DFT results

## bixbyite-In₂O₃(001)/a-Al₂O₃ heterostructure, O atom (bonded to 1 Hf at 2.07 Å and 3 In at 2.15 to 2.41 Å; bonded to the added Hf; 2.4 Å into the bixbyite In2O3 from the interface) at Hf on In's site with added H (charge +2; 3.6 Å into the bixbyite In2O3 from the interface) in a stack
HSE06 ΔSCF results
remark: atoms' shifts narrowly missed their lab check; one small model of the interface
core-level O 1s binding-energy shift (relative to the mean line inside the bixbyite In2O3 without the defect): 0.97 eV

## amorphous ZrO2 on amorphous Al2O3, O atom (bonded to 3 Al at 1.81 to 1.83 Å; 2.4 Å from the defect's centre; 3.9 Å into the amorphous Al2O3 from the other interface) at an O vacancy (charge 0; 5.2 Å into the amorphous Al2O3 from the interface) in a stack
PBEsol ΔSCF on HSE06 geometries results
remark: atoms' shifts narrowly missed their lab check; one small model of the interface
O 1s core-level shift relative to the same atom in the defect-free structure: 0.20 eV
contribution of initial-state effects to the oxygen 1s XPS shift compared with the same atom without the defect: 0.41 eV
final-state (screening) contribution to the O 1s binding energy shift relative to the same atom in the defect-free structure: -0.21 eV